[PBEsol] bismuth aluminum oxide (BiAlO3) (space group #62), (100)-oriented surface, slab thickness = 10.8 Å: CBM depth below vacuum = 3.28 eV
[r2SCAN] In3GaAs4 (space group P3m1), (11-20) surface, 10.5 Å film: CBM depth below vacuum = 4.05 eV
[PBEsol] BaCaCdAs2 (space group Cmc21), (100) surface, 8.8 Å film: CBM depth below vacuum = 3.07 eV
[LDA] InGaSTe (space group P-3m1), sheet, 1 layer (remark: doubtful): CBM depth below vacuum = 5.17 eV
[HSE12] Sn4GeTe5(100) slab (space group #79), slab thickness = 4.9 Å: CBM depth below vacuum = 3.56 eV
[LDA] ScInN2 (space group Pmc21), (010) surface, 12.2 Å film: CBM depth below vacuum = 4.34 eV
[GAM] Sr5Se4Te(100) slab (space group #87), slab thickness = 5.0 Å: CBM depth below vacuum = 2.30 eV
[PBEsol] potassium indium bromide (K4InBr5) (space group #87), (001)-oriented surface, slab thickness = 9.8 Å: CBM depth below vacuum = 1.77 eV
[HSE06] W5S7Se3, free-standing 2D crystal (remark: doubtful): CBM depth below vacuum = 3.41 eV
[HSE06] CaZnPH(11-20) slab (space group #186), slab thickness = 4.0 Å: CBM depth below vacuum = 2.14 eV
[HISS] barium magnesium fluoride (Ba2MgF6), (100)-oriented slab, thickness ≈ 8 Å, indices referred to the ordered cell, Cl substituted for the outermost F: CBM depth below vacuum = 1.65 eV
[LDA] In5NP3As(010) slab (space group #8), slab thickness = 4.0 Å: CBM depth below vacuum = 3.97 eV